* CsMgSbBr6 (space group P312), at 1.5 GPa: r2SCAN mean electronic dielectric constant ε_∞ 3.473, polarization-averaged long-wavelength refractive index 1.863, optical birefringence (extraordinary minus ordinary) -0.154
* Sr6Sb2AsBr3 (space group C2/m): PBEsol (remark: doubtful) mean electronic dielectric constant ε_∞ 6.551, polarization-averaged long-wavelength refractive index 2.559
* Sr3SSe2 (space group Immm): PBEsol mean electronic dielectric constant ε_∞ 5.216, polarization-averaged long-wavelength refractive index 2.284
* BaSrLaTaO6 (space group Cm): PBEsol mean electronic dielectric constant ε_∞ 4.623, polarization-averaged long-wavelength refractive index 2.150
* Ca2SnGeSe4 (space group P2/m), -2.25% biaxial strain in the (001) plane: PBEsol (remark: doubtful) mean electronic dielectric constant ε_∞ 10.56, polarization-averaged long-wavelength refractive index 3.249
* ordered Ca2BO3Br0.5Cl0.5 (space group P3m1): HLE16 mean electronic dielectric constant ε_∞ 2.731, polarization-averaged long-wavelength refractive index 1.653, optical birefringence (extraordinary minus ordinary) -0.044
* Na4ZnSb2 (space group R-3m): PBEsol (remark: doubtful) mean electronic dielectric constant ε_∞ 6.959, polarization-averaged long-wavelength refractive index 2.638
* LuZnPO (space group R-3m), in the LaZnPO lattice: PBEsol (remark: doubtful) mean electronic dielectric constant ε_∞ 9.163, polarization-averaged long-wavelength refractive index 3.027
* LuAlNb2O8 (space group Cm): r2SCAN mean electronic dielectric constant ε_∞ 4.027, polarization-averaged long-wavelength refractive index 2.007
* Ga2Te5 (space group I4/m), +3.6% [001]/[110] shear strain: PBEsol (remark: doubtful) mean electronic dielectric constant ε_∞ 17.21, polarization-averaged long-wavelength refractive index 4.148
* scheelite SrWO4 (space group I41/a): PBEsol mean electronic dielectric constant ε_∞ 3.625, polarization-averaged long-wavelength refractive index 1.904, optical birefringence (extraordinary minus ordinary) 0.015; vs measured: refractive index = 1.8618 (at 589 nm, in the basal plane)
* LuMgNO (space group P4/mmm), (110) biaxial strain, ε = +3%: r2SCAN (remark: doubtful: two programs disagree under PBEsol) mean electronic dielectric constant ε_∞ 5.788, polarization-averaged long-wavelength refractive index 2.406